DFT (r2SCAN) run on BaSm2PdO5 in P4/mbm, #127, at a temperature of 600 K finished: ω at 50% κ_ph accumulation = 61 cm⁻¹, ω at 90% κ_ph accumulation = 353 cm⁻¹
r2SCAN+U run on strontium cobalt vanadate (SrCo2V2O8) in I41cd, #110, at a temperature of 300 K finished: ω at 50% κ_ph accumulation = 44 cm⁻¹, ω at 90% κ_ph accumulation = 234 cm⁻¹
r2SCAN+U run on BaCo2(PO4)2 in R-3, #148, at a temperature of 600 K finished: ω at 50% κ_ph accumulation = 68 cm⁻¹, ω at 90% κ_ph accumulation = 295 cm⁻¹
DFT (r2SCAN) run on SmMoO4F in P21/c, #14, at a temperature of 300 K finished: ω at 50% κ_ph accumulation = 44 cm⁻¹, ω at 90% κ_ph accumulation = 235 cm⁻¹
r2SCAN+rVV10 run on BiSbTe in Pnma, #62, at a temperature of 600 K finished: ω at 50% κ_ph accumulation = 30 cm⁻¹, ω at 90% κ_ph accumulation = 109 cm⁻¹
DFT (r2SCAN) run on In2Ga3P3S3 in Pmm2, at 300 K finished: ω at 50% κ_ph accumulation = 60 cm⁻¹, ω at 90% κ_ph accumulation = 132 cm⁻¹
r2SCAN+rVV10 run on Ba2YAg5Se6 in C2/m, #12, at a temperature of 300 K finished: ω at 50% κ_ph accumulation = 26 cm⁻¹, ω at 90% κ_ph accumulation = 107 cm⁻¹
DFT (r2SCAN) run on Ba2ZnSi2O7 in C2/c, #15, at a temperature of 600 K finished: ω at 50% κ_ph accumulation = 49 cm⁻¹, ω at 90% κ_ph accumulation = 218 cm⁻¹